compound  space group  system  functional  remark  result
OH-terminated amorphous Ta₂O₅ (4.7 OH nm⁻²)  -  bis(ethylcyclopentadienyl)ruthenium adsorbed on a full inhibitor layer of bis(dimethylamino)dimethylsilane (bound by SiMe2(NMe2)2 + H* → SiC4H12N* + C2H7N; 3.1 per nm²), less one molecule per cell,, A = 1.27 nm² per cell  transition-state theory on rev-vdW-DF2//r2SCAN+rVV10  not checked against measurements; one patch of a glass that a learned potential made; the slab has a lower form; with estimated vibrations  Arrhenius activation energy of molecular desorption (250 °C) 0.56 eV; log10 of the rate constant of molecular desorption in s⁻¹ (150 °C) 11.6; log10 of the rate constant of molecular desorption in s⁻¹ (250 °C) 12.9
gas-phase protolysis Ru(C2H5)Cp(CO)2 + HCl → RuCpCl(CO)2 + C2H6  -  -  transition-state theory with Eckart tunneling on PBE0-D3(BJ)//ωB97X-D3(BJ)  the same calculation in ωB97M-V missed its lab check on rates; one step's saddle wasn't found in DFT  log10 of the rate constant in cm³ molecule⁻¹ s⁻¹ (100 °C, high-pressure limit) -23.8; log10 of the rate constant in cm³ molecule⁻¹ s⁻¹ (200 °C, high-pressure limit) -21.7; log10 of the rate constant in cm³ molecule⁻¹ s⁻¹ (300 °C, high-pressure limit) -20.2; log10 of the rate constant in cm³ molecule⁻¹ s⁻¹ (400 °C, high-pressure limit) -19.2
Si(111) with every top Si atom bearing a single H  -  etch step (*Si)GeHF2 → *SiF + GeHF(g) (GeHF leaving), surface area of 1.15 nm² per cell  RPBE//r2SCAN+rVV10  r2SCAN+rVV10 missed its lab check on desorption  reaction energy (to the separated products) 0.58 eV
4H-SiC  P63mc  vacancy of C next to a vacancy of Si, 4H polytype, charge -3, spin 1/2, on the hexagonal site of C and the quasi-cubic site of Si, about Cs symmetry  DD-PBE0 on HSE06 geometries  -  net spin on all the C atoms 0.27 electrons; net spin on all the Si atoms 0.73 electrons
F on O's site in amorphous In-Ga-Zn oxide (In:Ga:Zn = 1:2:1)  -  mean over sites  DD-PBE0  a learned potential made the glass; not checked against measurements; the sites that gave a value needn't be typical  reaction energy of filling the O vacancy (negative if favourable) (from ½F2, charge 0 when empty and +1 when filled, Fermi level at the conduction band minimum) -3.95 eV; reaction energy of filling the O vacancy (negative if favourable) (from ½F2, charge +2 when empty and +1 when filled, Fermi level at the conduction band minimum) -5.17 eV
MoCl* → Mo* + Cl* on Mo(321)  -  -  r2SCAN+rVV10//rev-vdW-DF2  the same calculation in rev-vdW-DF2 missed its lab check  activation barrier from the adsorbed reactant 0.30 eV
clean AlN(10-10) surface  -  surface Al atom (bonded to 3 N, and to Cl of the adsorbate; 0.1 Å below the adsorbate-free surface's top heavy atom) beside intact adsorbed SiMe3Cl, coverage 1.08 × 10¹⁴ cm⁻²  HSE06 ΔSCF on r2SCAN+rVV10 geometries  its lab check passed, but had no case like this; at best metastable, as a reacted form is lower  core-level Al 2p3/2 binding-energy shift (relative to the substrate's own line) 0.75 eV
amorphous Al₂O₃ with 7.2 F atoms/nm²  -  surface Al atom (bonded to F and 4 O, and to N of the adsorbate; 1.6 Å below the adsorbate-free surface's top heavy atom) beside intact adsorbed trisilylamine, coverage 0.90 × 10¹⁴ cm⁻²  r2SCAN ΔSCF on r2SCAN+rVV10 geometries  its lab check passed, but had no case like this; one small patch, and a learned potential made the glass; the surface is metastable, as it has a lower form  core-level Al 2p3/2 binding-energy shift (relative to the substrate's own line) 0.58 eV; initial-state part of the Al 2p3/2 shift (relative to the substrate's own line) 0.62 eV; final-state (screening) part of the Al 2p3/2 shift (relative to the substrate's own line) -0.04 eV
CH₂NC* → CH₂* + CN* on Al/Rh-terminated RhAl(110)  -  -  harmonic transition-state theory on RPBE//rev-vdW-DF2  -  log10 of the forward rate constant in s⁻¹ (200 °C) 7.2; log10 of the forward rate constant in s⁻¹ (300 °C) 8.4; log10 of the forward rate constant in s⁻¹ (400 °C) 9.1; log10 of the backward rate constant in s⁻¹ (300 °C, per site at unit coverages) 7.0
an O vacancy near the interface of amorphous Al2O3 on ZnO(11-20)  -  0.5 Å into the amorphous Al2O3 from interface 1, total charge 0, reaction: the O vacancy + H2 → 2 H on its cations  r²SCAN  one path at one site in one model; the products have a lower arrangement; not checked against measurements  energy of the final state relative to the neutral site alone and H2 in the gas -0.17 eV
hydroxylated m-ZrO₂(-111) with 4.5 bridging OH groups per nm²  -  reaction O-Zr(NMe2)3* → O-Zr(NMe2)(NMeCH2)* + HNMe2 (hydrogen transfer between ligands; following O-H* + Zr(NMe2)4 → O-Zr(NMe2)3* + HNMe2; the grafted Zr is bonded to two O of the surface), A = 1.33 nm² per surface cell  transition-state theory on rev-vdW-DF2//r2SCAN+rVV10  not checked against measurements; the products lie above the transition state  log10 of the rate constant of crossing the barrier in s⁻¹ (100 °C) -6.5; log10 of the rate constant of crossing the barrier in s⁻¹ (200 °C) -2.5; log10 of the rate constant of crossing the barrier in s⁻¹ (300 °C) 0.2; log10 of the rate constant of crossing the barrier in s⁻¹ (400 °C) 2.0
the reaction Ni(dmap)2(g) → Ni(s) + 2 CH3N(CH3)CH2C(CH3)O(g) + H2(g)  -  dmap: 1-dimethylamino-2-propoxide  ωB97M(2) with measured sublimation enthalpies  the same calculation in ωB97M-V missed its lab check  reaction enthalpy at 298 K 1.64 eV
tetragonal GeO₂  -  aluminum atom occupying a germanium lattice site, defects of charge -1, no scattering by free electrons or holes, mean over crystal directions  HSE06 (partly with r2SCAN force constants) + T-matrix and Boltzmann transport  the same calculation in r2SCAN missed its lab check on dopants that give free carriers; the defect's scattering is probably a little low  threshold defect concentration (lowering the lattice thermal conductivity at 300 K by 10%) 1.6e+20 cm⁻³
fifth transition state in the aqueous cleavage of the Si-N bond of Si(NH2)2(OH)-NHSiH3 (a cluster model of silicon nitride) by water (helped by NH3)  -  3 further explicit waters, etchant at 1 mol/L, associative path; at this point: Si-N breaks  B3LYP-D4/C-PCM  -  Si-N distance (bond to the leaving group) 2.373 Å; magnitude of the imaginary frequency 131 cm-1
fcc iridium (111) junction with a 4-atomic-plane hcp titanium (0001) liner  -  bottom layer first, near-coincidence cell with 16, 13 and 16 surface unit cells, strain no more than 1.8%, twist angles between neighbouring crystals' close-packed directions θ1 = 14°, θ2 = 14°, leads mutually twinned  LAK + Landauer transport  the same calculation in r2SCAN missed its lab check on sharp joins of pure metals; an idealized interface  specific resistance 2.78 fΩ m²; mean electron reflection probability 83.9 %; Landauer conductance per area 0.3014 ×10¹⁵ S/m²
amorphous indium gallium zinc oxide (In:Ga:Zn = 4:2:3 in atomic ratio) with interstitial oxygen  -  at a site where it rests at charge 0 as a peroxide ion, with O bonded to In at 2.12 Å, In at 2.20 Å, In at 2.55 Å, and O bonded to Zn at 1.94 Å, In at 2.18 Å, Ga at 2.23 Å  HSE  a learned potential made the glass; not checked against measurements, and a related check on crystals missed; the RPA puts such levels lower in energy; one site in one model; includes a lasting rearrangement of the glass  transition level below conduction band (0/-2) 0.83 eV
YAG (Y3Al5O12)  Ia-3d  Ti on Y's site, with the pure elements as reservoirs  HSE  a hybrid suits this metal reservoir poorly; not checked against measurements  formation energy with Fermi level in mid gap 2.68 eV; most stable charge with Fermi level in mid gap 0.00 e; formation energy with Fermi level at valence band top (charge +1) -0.28 eV; formation energy with Fermi level at valence band top (charge 0) 2.68 eV; formation energy with Fermi level at valence band top (charge -1) 7.63 eV
fluorinated (-111)-oriented slab of monoclinic ZrO₂ with 18.0 × 10¹⁴ fluorine atoms per cm²  -  reaction ZrBr3* + F* → Zr vacancy + ZrFBr3(g) at a top Zr atom (originally bonded to already come out onto the surface, 6.4 Å from its site, and has 6 F), rebuilt surface geometry, in-plane cell area 1.33 nm²  rev-vdW-DF2//r2SCAN+rVV10  not checked against measurements; a state may be metastable; the surface has many rebuilt forms, and lower ones may exist; the surface is metastable, as it has a lower form  desorption energy of the etch product 1.88 eV
gaseous CHFClBr⁻  -  doublet, in loosely held pieces, anion of: bromochlorofluoromethane  ωB97X-D3(BJ)  -  Hirshfeld charge on the C atom -0.03 e; Hirshfeld charge on the H atom 0.04 e; Hirshfeld charge on the F atom -0.10 e; Hirshfeld charge on the Cl atom -0.08 e; Hirshfeld charge on the Br atom -0.83 e; Hirshfeld spin population on the C atom 0.69
amorphous InGaZnO₄  -  O atom (neighbours Ga at 1.87 Å (which has 4 O), Zn at 1.96 Å (4 O), Zn at 2.14 Å (4 O), Ga at 2.24 Å (5 O)), defect-free quenched configuration #6, spectral broadening 1 eV, measured ZnO peak used as the energy calibration standard  r2SCAN with half a core hole  not checked against measurements; a learned potential made the glass  peak cross-section of the O K-edge absorption (1st of 3 peaks) 1.13 Mb; peak cross-section of the O K-edge absorption (2nd of 3 peaks) 1.09 Mb; peak cross-section of the O K-edge absorption (3rd of 3 peaks) 0.45 Mb
amorphous oxide with a metal composition of In:Ga:Zn = 5:1:3  -  O atom (bonded to 1 In, 1 Ga and 2 Zn; 3.85 Å from the defect) at interstitial H (charge -1; as H on metal; nearest metals In at 2.0 Å, In at 2.1 Å, In at 2.3 Å, Zn at 2.8 Å and Ga at 3.4 Å)  LAK on r2SCAN geometries  such values missed their lab check; a learned potential made the glass; usually not the lowest form at this charge  quadrupole coupling C_Q of ¹⁷O 1.82 MHz
O at the asymmetric 86° grain boundary (8 -9 1 5)/(4 -3 -1 -15) in hcp Ru  -  lowest arrangement found, 1.93 solute atoms per nm²  RPBE  not checked against measurements; the solute changed the boundary's structure  segregation energy from its most stable site in bulk Ru (negative if bound) (mean per solute atom) -2.60 eV
a-TiO₂  -  reaction Ti-O + NH3 → Ti-NH2 + H-O of one molecule with one Ti-O bond, attack on Ti bonded to 6 O, cleaving one typical 1.92 Å bond to O that links 3 Ti, at 97° and 155° to that bond  r2SCAN+rVV10  a learned potential made the glass; other bonds change too; the attacked bond doesn't fully break  zero-point correction to the transition-state energy (relative to the free gas and the empty glass) 0.02 eV; zero-point correction to the reaction energy (from the free gas and the empty glass) 0.14 eV
homogeneous gas-phase protolytic reaction between Al(C₂H₅)₃ and HCl producing Al(C₂H₅)₂Cl and C₂H₆  -  -  ωB97X-D3(BJ)  -  Al-Cl distance (new bond in the first product) 2.11 Å; Al-Cl Mayer bond order (new bond in the first product) 1.14; Hirshfeld charge on the Al in the first product 0.56 e; H-C distance (new bond in the second product) 1.10 Å; H-C Mayer bond order (new bond in the second product) 0.98